First-principles data

r²SCAN predicts that Co2CaO3 [Cmmm] has a mean density of states in a window of roughly ±0.2 eV centred on E_F of 0.421 states/eV per atom, a spin polarization P close to the Fermi level of -39.13 % and a maximum site-projected spin moment of 1.640 Bohr magnetons.

PET-OMAD-S (machine-learned potential) predicts that Al5Ni3Pt2 [C2/m] (-1.5% biaxial strain parallel to (001)) has a total energy per atom referenced to zero strain of 5.529 meV/atom and a mean biaxial stress (tension positive) of -4.710 GPa.

PET-OMat-S (machine-learned potential) gives FeCo2Ga [P4/mmm] a K_0 of 178 GPa.

r2SCAN-L gives Ga2Fe3Re3 [Pmmm] a mean density of states in a window of roughly ±0.2 eV centred on E_F of 0.718 states/eV per atom, a spin polarization P close to the Fermi level of -0.95 % and a maximum site-projected spin moment of 2.474 Bohr magnetons.

SCAN0 gives PtSn2S3Se3 [P3m1] (+1.6% biaxial strain parallel to (0001)) a calculated direct gap E_g,dir of 2.708 eV.

r²SCAN gives ordered GaP0.5As0.5 [P-4m2] (constrained to the In2PAs lattice) a mean nearest-neighbour (NN) spacing of 2.588 angstrom and an average distance from the Ga site to its 4 nearest neighbors of 2.601 angstrom.

HSE gives Ag4TiMg [Cmmm] (-1.5% strain applied along the [100] axis) a mean density of states in a window of roughly ±0.2 eV centred on E_F of 0.310 states/eV per atom, a total energy per atom referenced to zero strain of 2.043 meV/atom and a σ (uniaxial, tension positive) of -2.507 GPa.

BLYP predicts that ordered Zn0.5Cd0.5Se2 [P21/c] has a directionally averaged hole effective mass (harmonic mean) of 0.533 m₀.

GGA-PBEsol gives Ru5Rh3 [P2/m] a mean density of states in a window of roughly ±0.2 eV centred on E_F of 0.973 states/eV per atom.

revTPSS gives SrPtH4 [Immm] (+3.38% shear strain between [001] and [100]) a calculated direct gap E_g,dir of 1.977 eV.

MACE-MPA-0 (machine-learned potential) predicts that InScMgSiO6 [R3] has a ΔH_f of -2.73 eV atom⁻¹.

mBJ gives SnBa2O2S2 [P21/m] a calculated band gap of 3.36 eV.

GGA-PBEsol predicts that Ga4PBi3 [P-43m] has a cell volume per atom of 28.4 Å3/atom.

rev-vdW-DF2 gives ZnCu2MgO4 [Pmm2] a reflectivity at 589 nm of 23.06 %, a n(589 nm) of 1.985, an extinction coefficient κ (λ = 589 nm) of 1.187, a n(193 nm) of 1.558 and an extinction coefficient κ (λ = 193 nm) of 1.198.

RPA@r2SCAN predicts that Cu2Pt5Nb [I4/mmm] has a ΔH_f of -0.44 eV atom⁻¹.

optPBE-vdW predicts that InBPSb [P2221] (remark: doubtful: it relaxed to a cell whose proportions differ from the given one's by over 8%) has a ΔH_f of 0.22 eV atom⁻¹.